First-principles data

crystal & symmetry & case & theory & maximum dynamically screened moment of a d shell in the paramagnetic state [Bohr magnetons] & instantaneous d-shell moment (maximum over sites) [Bohr magnetons] & quasiparticle mass enhancement 1/Z \\
\hline
tetragonal TiVGe(001) surface & P4/nmm & 7.0 Å thick film & PBEsol+DMFT & 0.647 & 1.875 & 1.567 \\